Simulation summary

At the HSE06@PBE level, an ultrathin sheet of 1T-hafnium diselenide (layer count 2) shows an ionization energy of 5.9 eV.
According to PBE+D3(BJ), the (1 0 0) facet of zinc metastannate (ZnSnO3) (C2/m) (19.0 Å thick layer) has an ionization energy of 6.1 eV.
At the DFT-PBEsol level, Y4InN5(0 1 0) surface (Immm) (7.3 Å thick layer) shows an ionization energy of 3.5 eV.
At the DFT-PBE level, Cd3SeTe2(11-20) surface (P3m1) (6.9 Å thick layer) shows an ionization energy of 5.4 eV.
At the DFT-PBE level, orthorhombic zinc germanium nitride(1 0 0) surface (Pna2_1) (11.0 Å thick layer) shows an ionization energy of 5.5 eV.
At the DFT-PBEsol level, GaAlSb2(11-20) surface (P3m1) (6.6 Å thick layer) shows an ionization energy of 5.0 eV.
According to DFT (LDA), an ultrathin sheet of BiSbTe3 (R3m) (layer count 2) has an ionization energy of 5.1 eV.
At the DFT-PBEsol level, InScO3(1 0 0) surface (C2/m) (17.2 Å thick layer) shows an ionization energy of 6.2 eV.
At the rev-vdW-DF2 level, an ultrathin sheet of tetragonal lead(II) oxide (layer count 3) shows an ionization energy of 4.4 eV.
According to DFT (LDA), an ultrathin sheet of 2H-WSSe (P6_3mc) (layer count 2) (remark: doubtful) has an ionization energy of 4.6 eV.
At the HSEsol level, an ultrathin sheet of SnPtSe2S2 shows an ionization energy of 6.1 eV.
According to MS2, BAlN2(11-20) surface (P3m1) (8.6 Å thick layer) has an ionization energy of 5.2 eV.
According to DFT-PBE, the (010) surface of BaAu2PbO4 (C2/m) (3.8 Å film) has an ionization energy of 5.4 eV.
At the HSE06@PBE level, zinc blende gallium phosphide(1 1 0) surface (17.5 Å thick layer) shows an ionization energy of 5.7 eV. Measurements on it find an ionisation energy of 5.98 eV (single crystal, (110) face, 1x1 surface).
At the HSE06@PBE level, the (0 0 1) facet of zinc tantalate (ZnTa2O6) (C2) (11.7 Å thick layer) shows an ionization energy of 7.3 eV.
At the DFT-r2SCAN level, the (010) surface of SnSiO4 (Cmmm) (16.1 Å film) shows an ionization energy of 7.4 eV.
According to DFT (LDA), the (0001) facet of low quartz (silica) (9.1 Å thick layer) has an ionization energy of 8.4 eV. In experiments on SiO2 (amorphous), the ionisation energy is 9.4 eV.
At the PBE+D3(BJ) level, a sheet of 1T-SnSe2 (P-3m1) (4 layers) shows an ionization energy of 5.9 eV.
According to DFT-PBEsol, BeSiP2(11-20) surface (R3m) (10.8 Å thick layer) has an ionization energy of 5.3 eV.
At the PW91 level, the (010) surface of Ta2O5 (Cmmm) (6.5 Å film) shows an ionization energy of 5.7 eV.
According to DFT (LDA), zinc blende SnGe(1 1 0) surface (hydrogen-terminated film, 6.6 Å thick) has an ionization energy of 4.7 eV.
According to DFT-PBE, an ultrathin sheet of Pb6SnGeI16 has an ionization energy of 6.1 eV.
At the DFT-PBE level, the (100) surface of ZrO2 (Pca21) (10.5 Å film) shows an ionization energy of 7.5 eV.
At the HSE06@PBE level, GaAlN2(0 1 0) surface (Cm) (7.9 Å thick layer) shows an ionization energy of 6.6 eV.
According to PBE0@PBE, GeSiO4(0 0 1) surface (P2_1/c) (9.4 Å thick layer) has an ionization energy of 9.0 eV.
According to rVV10, Sc4InN5(0 1 0) surface (Immm) (4.6 Å thick layer) has an ionization energy of 4.1 eV.
At the DFT-PBEsol level, Ca3H2I4(1 0 0) surface (I4/mmm) (17.9 Å thick layer) shows an ionization energy of 6.1 eV.
At the LAK level, a (010)-oriented slab of InAl2P3 (film thickness ~12 Å, {110}-oriented with respect to the parent cubic axes, Sb in place of the outermost P) shows an ionization energy of 4.6 eV.
According to DFT-PBEsol, SbPbAsO6(11-20) surface (P312) (7.8 Å thick layer) has an ionization energy of 7.2 eV.
According to DFT (LDA), a sheet of BiSb3Te6 (Cm) (1 layer) has an ionization energy of 5.3 eV.
According to DFT (LDA), theta-alumina(1 0 0) surface (17.4 Å thick layer) has an ionization energy of 7.0 eV.
At the PBE+D4 level, wurtzite indium nitride(11-20) surface (P6_3mc) (3.5 Å thick layer) shows an ionization energy of 5.4 eV.